Calculated properties

1. InZn3Rh4V4 (space group I4mm, #107): PET-MAD-S 1.6 (machine-learned potential) (remark: doubtful: the cell and its end members may not have kept one structure) enthalpy of mixing ΔH_mix from the P4/nmm end members VRhZn and VRhIn 15.37 meV/atom